Calculations on Co1 K2 O7 V2 (P-42_1m, no. 113) with r2SCAN+U yield an electron density-of-states effective mass of 13 m_e, an effective conduction band density of states (300 K) of 1.1e+21 cm^-3, an energy of the next same-spin conduction band above the lowest conduction band of 0.00 eV, an E_CBM(opposite spin) − E_CBM of 0.07 eV, a hole effective mass of 11 m_e and a valence-band density-of-states effective mass of 9.6 m_e.

With r2SCAN+rVV10, we obtain for Rb2PdBr4 (P4/mmm) an electron density-of-states effective mass of 1.4 m_e, an effective conduction band density of states (300 K) of 4.1e+19 cm^-3, a CB1–CB2 separation of 4.05 eV, a hole effective mass of 5.6 m_e, a valence-band density-of-states effective mass of 12 m_e and a valence-band effective DOS at 300 K of 9.8e+20 cm^-3.